First-principles data

TM predicts that AlBiHK [P3m1, #156] has a volume of 25.3 Å³ per atom. r2SCAN meta-GGA predicts that Sr3CaRh6Zn2 [R3m] has a density of 7.774 g/cm³, a mean distance to the nearest neighbour of 2.783 Å, a lattice constant a of 5.546 Å, a lattice constant c of 25.28 Å, a mean distance from Sr to its 16 nearest neighbours of 3.217 Å and a mean distance from Ca to its 16 nearest neighbours of 3.200 Å. DFT (PBEsol) predicts that PtAgCu2 [P4mm] has a volume of 13.6 Å³ per atom. PET-OMat-S+D3(BJ) (machine-learned potential) predicts that AlGaSSe2 [R3m, #160] has a bulk modulus of 42 GPa. HSE06 hybrid DFT predicts that PSnW2 [P4mm, #99] has an elastic constant C13 of 116.0 GPa, an elastic constant C33 of 267.6 GPa, an elastic constant C44 of 130.0 GPa, a Poisson's ratio (Hill average) of 0.225, a longitudinal speed of sound in a polycrystal of 5.118 km/s and a transverse speed of sound in a polycrystal of 3.048 km/s. vdW-DF-cx predicts that NiSe2 [P-3m1, #164] (+2.4% (0001) biaxial strain, out-of-plane dimension fixed) has a density of states within about 0.2 eV of the Fermi level of 0.513 states/eV per atom, a mean Fermi velocity of 4.698 10⁵ m/s, an energy relative to the unstrained cell of 13.73 meV/atom and a mean in-plane stress, positive in tension of 4.684 GPa. MACE-MPA-0 (machine-learned potential) predicts that InPOS3 [P1] (remark: without LO-TO splitting) has a top optical phonon of 958 cm⁻¹. r2SCAN meta-GGA gives YBaCuFeO5 [P4mm] (-1% uniaxial strain along [001]) (remark: not the ground state) a volume of 12.8 Å³ per atom.